Calculated properties

1. Sc₃S₄ (space group I4/mmm): r2SCAN+rVV10 formation enthalpy -2.2 eV/atom